We ran LAK on r²SCAN geometries on a Zn atom (bonded to 4 O; 3.76 Å from the defect) at an O vacancy holding one H (charge -1; as H on metal; the missing O was bonded to 3 In and 1 Ga; nearest metals Ga at 2.0 Å, Ga at 2.2 Å, In at 2.3 Å, In at 2.3 Å and In at 2.9 Å) in amorphous InGaZnO4 (remark: such values missed their lab check; a learned potential made the glass; metals trap two of the electrons, and in HSE06 such forms are almost never as stable as charge +1; includes a lasting rearrangement of the glass) and found that its zinc-67 quadrupolar coupling C_Q is -11.0 MHz. We ran optB88-vdW//rev-vdW-DF2 on Co(tmeda)Cl adsorbed on Co/Si-terminated CoSi(100) (tmeda: tetramethylethylenediamine) (remark: the same calculation in rev-vdW-DF2 missed its lab check) and found that its formation energy with Co(s), CH4(g), NH3(g), HCl(g) and H2(g) as reference species is 2.63 eV. We ran r²SCAN-D4//ωB97X-D3(BJ) on the gas-phase dissociative electron attachment e⁻ + Hf(iPr)Cl3 → Hf(iPr)Cl2 + Cl⁻ (remark: not checked against measurements) and found that its thermochemical threshold at 0 K is 1.89 eV. When a parallel bilayer of MoS2 in AbA AbA stacking (at +4% biaxial strain, sites lettered from the bottom, anions in capitals) is calculated with HSE06-D3(BJ) on r²SCAN+rVV10 geometries (remark: not checked against measurements; sensitive to the layer spacing, which this method didn't relax), the energy measured from that of the AbA BcB registry is 126.35 meV per unit cell. We ran r2SCAN meta-GGA on N_O in amorphous In-Ga-Zn-O (In:Ga:Zn = 1:1:2) (O site, d(Ga–O) = 1.84, 1.88 Å and d(Zn–O) = 1.97 Å in the defect-free cell) (remark: a learned potential made the glass; not checked against measurements, and a related check on crystals missed; one site in one model) and found that its reaction energy for filling the oxygen vacancy with ½N2 (charge state 0 → -1, Fermi level at the CBM, negative if favorable) is -0.08 eV and its reaction energy for filling the oxygen vacancy with ½N2 (charge state +2 → -1, Fermi level at the CBM, negative if favorable) is 0.84 eV. When the reaction RuO4 → RuO4* (in which the surface's Si-N bond parts) at a full inhibitor layer of benzenethiol (bound by PhSH + NH2* → C6H5S* + NH3; 3.4 per nm²) on amorphous Si3N4 with 4.3 NH2 and 4.3 NH per nm² (1.16 nm² cell, gas at 10 Pa) is calculated with transition-state theory on rev-vdW-DF2//r²SCAN+rVV10 (remark: not checked against measurements; from a constrained structure, not a true saddle; its edge-sharing tetrahedra may be unusually reactive; one patch of a glass that a learned potential made; the slab has a lower form; with estimated vibrations), the log10 k_fwd (k_fwd in s⁻¹, adsorbed reactant) at 250 °C is -17.4. When an O atom (bonded to 3 Ga; 3.17 Å from the defect) at an O vacancy holding one H (charge -1; as H on metal; the missing O was bonded to 2 Ga and 2 Zn; nearest metals Ga at 1.4 Å, Ga at 1.7 Å, Ga at 2.1 Å, Ga at 3.0 Å and Ga at 3.6 Å) in amorphous gallium-zinc oxide (5:1 Ga:Zn) is calculated with r2SCAN meta-GGA (remark: such values missed their lab check; a learned potential made the glass; metals trap two of the electrons, and in HSE06 such forms are almost never as stable as charge +1), the NQCC C_Q for ¹⁷O is 5.63 MHz and the quadrupole asymmetry parameter η is 0.43. We ran ωB97M-V//ωB97X-D3(BJ) on the gas-phase reaction RuCp2 + SiCl(OSiH3)3 → RuCpCl + Si(OSiH3)3(cyclo[CHCHCHCHCH]) (second reactant: a molecular model of a chloride; surface modeled: silica) (remark: not checked against measurements) and found that its enthalpy change from reactants to products at 298 K is 262.9 kJ mol⁻¹, its Gibbs free energy of reaction at 100 °C and 1 bar is 249.5 kJ mol⁻¹, its Gibbs free energy of reaction at 200 °C and 1 bar is 245.7 kJ mol⁻¹, its Gibbs free energy of reaction at 300 °C and 1 bar is 242.0 kJ mol⁻¹ and its Gibbs free energy of reaction at 400 °C and 1 bar is 238.2 kJ mol⁻¹. We ran PBE0-D3(BJ) on the gas-phase reaction HfH(OMe)3 → HfH(OMe)2 + OMe and found that its interatomic distance from hafnium to the oxygen atom of the leaving ligand in the reactant is 1.904 angstrom, its sum of Wiberg-Mayer bond orders to the leaving ligand is 1.02, its relaxed force constant of the bond that breaks is 418 N/m, its q_Bader(leaving ligand) in the reactant is -0.66 e and its non-ZPE-corrected dissociation energy to fragments in their unrelaxed geometries is 532 kJ mol⁻¹. We ran DFT-LDA on wurtzite-type AlN with lithium substituted on 4.17% and silicon on 8.33% of the cation sites (zero external stress, random alloy modelled by one Al42Si4Li2N48 SQS) (remark: not checked against measurements) and found that its a lattice parameter is 3.080 angstrom and its c is 4.926 angstrom. We ran ωB97X-D3(BJ) on gaseous Zr(SiCl3)Cl3 and found that its total dipole moment is 1.26 D. We ran r2SCAN meta-GGA on Si substituting for Al at the (101)[010] symmetric tilt grain boundary in θ-CuAl2 (substituting for Al 2.4 Å from the boundary plane, one solute atom per 0.92 nm²) (remark: not checked against measurements; a lower structure of the clean boundary exists) and found that its E_seg vs. substitutional solute in bulk CuAl2 (E_seg < 0: segregation favored) is -0.02 eV. When SiH2Cl2 adsorbed on a bare MgO(100) slab (molecular adsorption, coverage 0.71 nm⁻²) is calculated with RPBE-D3//r²SCAN+rVV10 (remark: not checked against measurements; a bond of the surface opens), the ΔE_ads (negative means binding) is -1.42 eV. We ran HSE06+rVV10 on r²SCAN+rVV10 geometries on In single atom on divacancy-defective freestanding h-BN monolayer (remark: not checked against measurements; leaving the opening costs more) and found that its energy barrier for passing through the monolayer from the landing site is 0.39 eV. We ran PBE0-D3(BJ)//ωB97X-D3(BJ) on the post-reaction complex of the ligand exchange Al(CH3)2Cl + AlI3 → Al(CH3)ClI + Al(CH3)I2 in the gas phase (in the singlet electronic state) (remark: not checked against measurements) and found that its enthalpy change from the free reactants at 298 K is -132.4 kJ mol⁻¹. We ran r²SCAN-D4//ωB97X-D3(BJ) on the gas-phase ion-pair formation e⁻ + ZnH(OEt) → Zn(OEt)⁺ + H⁻ + e⁻ (remark: not checked against measurements) and found that its thermochemical threshold at 0 K is 10.93 eV. We ran HISS on a Rh dopant on a Si site in 4H-silicon carbide (at a hexagonal (h) Si lattice site, total spin moment 1 μB in the 0 charge state and 2 μB in the -1 charge state) (remark: such values missed their lab check) and found that its Franck–Condon energy E_FC in final charge state 0, from the ground-state geometry of initial charge state -1 is 0.35 eV, its dimensionless Huang–Rhys coupling constant S for the defect relaxing in charge state 0 from its charge -1 geometry is 5.0, its effective vibrational energy ħΩ of the charge 0 state along the 0/-1 configuration coordinate is 63 meV, its Franck–Condon energy E_FC in final charge state -1, from the ground-state geometry of initial charge state 0 is 0.36 eV, its dimensionless Huang–Rhys coupling constant S for the defect relaxing in charge state -1 from its charge 0 geometry is 5.0 and its effective vibrational energy ħΩ of the charge -1 state along the 0/-1 configuration coordinate is 64 meV. We ran PBEsol + Boltzmann transport with electron-phonon scattering on SrCu2Ga (R-3m) (remark: the same calculation in r2SCAN missed its lab check on Hall coefficients for a constant mean free path; so anisotropic that a polycrystal's value can lie far from the mean; the functionals disagree on the Hall coefficient's sign) and found that its initial slope dρ_H/dB of the ordinary Hall resistivity for B ∥ a at 295 K (negative if electron-like) is 0.650 ×10⁻¹⁰ m³/C, its low-field ordinary Hall coefficient R_H at 295 K for B ∥ c is 0.283 ×10⁻¹⁰ m³/C, its orientation-averaged normal Hall coefficient at 295 K (low field, negative for n-type conduction) is 0.528 ×10⁻¹⁰ m³/C and its phonon-limited μ_H at 295 K (from directional averages) is 3.9 cm²/(V s). When a C atom (in C5H7O2; bonded to H and 2 C) of reacted acetylacetone (enol) (split into C5H7O2 (on Mo) and H (on Mo)) on 0.5 ML O(3-fold hollow)/Mo(110)-(2×1) (surface coverage 0.89 nm⁻²) is calculated with r²SCAN ΔSCF on r²SCAN+rVV10 geometries (remark: its lab check passed, but had no case like this; other products may be lower), the C 1s core-electron binding energy (CEBE) from E_F on a scale anchored to one measured line is 284.26 eV. We ran r²SCAN+rVV10 on yttrium and phosphorus co-doped Hf0.5Zr0.5O2, monoclinic P21/c polymorph, 9.38% and 9.38% of cation sites respectively (zero external stress, random alloy modelled by one Hf13Zr13Y3P3O64 SQS) (remark: not checked against measurements; a more distorted form of the stress-free monoclinic phase is lower) and found that its computed bandgap (counting any defect levels) is 4.09 eV. We ran ωB97M-V//r²SCAN+rVV10 on the ligand transfer F* + Al(CH3)3 → CH3* + AlF(CH3)2, which hands CH3 to a top Hf atom (originally bonded to 6 F) on amorphous HfF4 (1.39 nm² supercell) (remark: not checked against measurements; one site of one small amorphous model) and found that its E_ads before reaction (negative = bound) is -1.44 eV, its reaction energy at infinite separation of both reactants and products is 0.19 eV, its energy change from the separated reactants to the products as adsorbed, desorption not included is -1.62 eV and its energy of the desorbed gaseous product relative to its adsorbed state is 1.81 eV. When NbIr3 (Pm-3m) (r2SCAN structure) is calculated with LAK + Boltzmann transport with a constant mean free path (remark: the same calculation in r2SCAN missed its lab check), the initial slope dρ_H/dB of the ordinary Hall resistivity at 295 K (negative if electron-like) is 0.444 ×10⁻¹⁰ m³/C. We ran r²SCAN molecular dynamics on the recoil ejection of O from the surface of (100)-oriented TiN with 5.6 × 10¹⁴ oxygen atoms/cm² added to its bare surface (T = 0 K, cell area A = 0.71 nm², E_recoil = 9.942 eV, outward and ⊥ surface, outermost O bound to 2 substrate Ti atoms, single trajectory) and found that its elevation of O relative to its starting height at an elapsed time of 5.08 fs is 0.54 angstrom, its elevation of O relative to its starting height at an elapsed time of 11.17 fs is 1.06 angstrom, its elevation of O relative to its starting height at an elapsed time of 17.88 fs is 1.50 angstrom, its elevation of O relative to its starting height at an elapsed time of 27.99 fs is 2.03 angstrom, its elevation of O relative to its starting height at an elapsed time of 40.73 fs is 2.56 angstrom and its elevation of O relative to its starting height at an elapsed time of 53.53 fs is 3.01 angstrom. We ran ωB97M-V//ωB97X-D3(BJ) on the gas-phase dissociation OsI2⁺ → OsI + I⁺ (remark: not checked against measurements; includes a large, rough spin-orbit shift) and found that its E_diss at 0 K is 4.32 eV. We ran r²SCAN on PBEsol geometries on a-AuAl (quenched from the melt) (remark: a learned potential made the glass) and found that its Fermi-level density of states is 0.27 states/(eV atom) and its energy above the P21/m crystal is 0.113 eV/atom. When an isolated Mg⁰–Lu⁰ atom pair (energies in the center-of-mass system, classical scattering by the repulsive branch of the lowest state identified) is calculated with scalar-relativistic LDA (remark: not checked against measurements), the momentum-transfer cross section at 100 eV is 3.78 Å², the momentum-transfer cross section at 300 eV is 2.17 Å², the momentum-transfer cross section at 1000 eV is 1.11 Å² and the momentum-transfer cross section at 3000 eV is 0.560 Å². When an isolated Zr⁰–Pt⁰ atom pair (lowest-energy electronic solution found, interaction potential in units of the bare nucleus–nucleus Coulomb energy) is calculated with scalar-relativistic r²SCAN (remark: not checked against measurements; r2SCAN's free Zr atom has a configuration that isn't the lowest in CCSD(T); lacks spin-orbit coupling, which matters here), the screening function at an interatomic distance of 1.8 Å is -4.71e-05 and the screening function at an interatomic distance of 2 Å is -0.000204. We ran RPBE on Si solute at the Σ5(310)[001] STGB in bcc W (A = 0.79 nm² per solute) (remark: the same calculation in r2SCAN missed its lab check) and found that its energy change on moving the solute from a substitutional site in bulk W to the most stable segregation site is -1.05 eV. We ran PBE0-D3(BJ)//ωB97X-D3(BJ) on the gas-phase reaction e + YH2(NH2) → NH2⁺ + YH2 + 2e (remark: not checked against measurements) and found that its thermochemical threshold at 0 K is 15.33 eV. We ran r²SCAN + T-matrix and Boltzmann transport on an Ir substitutional in silicon (1 × 10²⁰ cm⁻³ neutral defects, each with 1 unpaired spin) (remark: this method missed its lab check; leaves out scattering by the defect's spin or reorientation; rough, as its electronic state depends on the k-points) and found that its κ_lat at 300 K with the defects modeled as pure mass disorder is 59.4 W/(m·K) and its LTC at 300 K with the defect modelled solely by changes in interatomic force constants is 70.2 W/(m·K). When an antiparallel-stacked PtSe2 bilayer (interlayer sliding, AbC AcB → AbC BaC) (compressive normal stress of 1 GPa across the layers, letters run bottom to top, capital letters denote anions) is calculated with DFT-LDA (remark: not checked against measurements), the C11 component of the monolayer's 2D stiffness tensor is 75.3 N/m and the C12 component of the monolayer's 2D stiffness tensor is 20.8 N/m. We ran LAK + Boltzmann transport on CsCl-type IrAl(110) with 7.9 O atoms/nm², randomly deposited and annealed (averaged over 2 configurations, surface cell area 101 Å²) (remark: the same calculation in r2SCAN missed its lab check on pure metals; a wider cell would probably scatter more) and found that its diffuse scattering fraction 1 - p (0 for specular scattering) is 0.419, its dρ/d(1/t) per surface in the thick-film limit, averaged over transport directions is 20.48 μΩ cm nm, its (ρ_film − ρ_0)·t/2 for a thick film with two identical surfaces, j ∥ [001] is 10.28 μΩ cm nm and its (ρ_film − ρ_0)·t/2 for a thick film with two identical surfaces, j ∥ [1-10] is 30.98 μΩ cm nm.